Computed values

According to r²SCAN, an O atom (bonded to 2 In and 2 Ga; to 1 In and 2 Ga without the defect; 2.23 Å from the defect) at an O vacancy (charge +2; the missing O was bonded to 3 Ga; nearest metals Ga at 2.0 Å, Ga at 2.1 Å, Ga at 2.2 Å, In at 3.2 Å and Ga at 3.7 Å) in non-crystalline In-Ga oxide of metal composition In:Ga = 1:2 (remark: not checked against measurements; a learned potential made the glass; includes a lasting rearrangement of the glass; without the cell's charged background, about 0.2 eV higher per unit of positive charge; with the core hole its sign may differ) has an initial-state O 1s core-level shift (CLS) from the mean O binding energy in the defect-free film of 0.78 eV and an initial-state chemical shift of the O 1s XPS binding energy from the same atom's defect-free value of 0.61 eV.
At the r²SCAN level, an O atom (bonded to 2 In and 1 Zn; to 2 In, 1 Ga and 1 Zn without the defect; 2.78 Å from the defect) at interstitial H (charge -1; as a hydroxyl; nearest metals In at 2.6 Å, Ga at 2.6 Å, In at 2.7 Å, Ga at 2.8 Å and In at 2.8 Å) in a-In–Ga–Zn–O with cation ratio In:Ga:Zn = 2:3:1 (remark: not checked against measurements; a learned potential made the glass; metals trap two of the electrons, and in HSE06 such forms are almost never as stable as charge +1; includes a lasting rearrangement of the glass; without the cell's charged background, about 0.2 eV higher per unit of positive charge; with the core hole its sign may differ) shows an initial-state O 1s core-level shift (CLS) from the mean O binding energy in the defect-free film of -0.98 eV and an initial-state chemical shift of the O 1s XPS binding energy from the same atom's defect-free value of -0.52 eV.
At the r²SCAN level, an O atom (bonded to 2 Ga and 1 Zn; 3.24 Å from the defect) at interstitial H (charge -1; as H on metal; nearest metals Zn at 1.7 Å, Zn at 1.7 Å, Ga at 2.6 Å, Ga at 3.0 Å and Zn at 3.4 Å) in non-crystalline Ga-Zn oxide of metal composition Ga:Zn = 1:1 (remark: not checked against measurements; a learned potential made the glass; the structure isn't a minimum in HSE06; usually not the lowest form at this charge; without the cell's charged background, about 0.2 eV higher per unit of positive charge; with the core hole its sign may differ) shows an initial-state O 1s core-level shift (CLS) from the mean O binding energy in the defect-free film of -0.26 eV and an initial-state chemical shift of the O 1s XPS binding energy from the same atom's defect-free value of 0.04 eV.
At the r²SCAN level, an O atom (bonded to 3 In and 1 Zn; 3.95 Å from the defect) at an O vacancy holding two H (charge +2; as one H on metal and a hydroxyl; the missing O was bonded to 4 In; nearest metals In at 2.1 Å, In at 2.3 Å, In at 2.3 Å, In at 2.7 Å and Zn at 3.7 Å) in non-crystalline In-Zn oxide of metal composition In:Zn = 2:1 (remark: not checked against measurements; a learned potential made the glass; without the cell's charged background, about 0.2 eV higher per unit of positive charge; with the core hole its sign may differ) shows an initial-state O 1s core-level shift (CLS) from the mean O binding energy in the defect-free film of -0.27 eV and an initial-state chemical shift of the O 1s XPS binding energy from the same atom's defect-free value of 0.23 eV.